| compound | symmetry | system | method | result |
|---|---|---|---|---|
| Ru2Ge3 | Pbcn | - | r2SCAN meta-GGA | ΔHf -0.33 eV atom⁻¹ |
| TiWNi6 | P4/mmm | - | r2SCAN meta-GGA | crystallographic density Dx 10.51 g/cc; energy above the convex hull of competing phases 23 meV/atom; cohesion energy 5.32 eV atom⁻¹; density of states at the Fermi level 0.48 per eV per atom |
| thallium copper sulfide (TlCu4S3) | No. 123 | (001) facet, another cut | DFT (PBEsol) | surface energy γ 0.37 J m⁻² |
| Zn8Ge4Si4SbP15 | No. 1 | (1-31) facet | r2SCAN meta-GGA | surface energy γ 0.90 J m⁻² |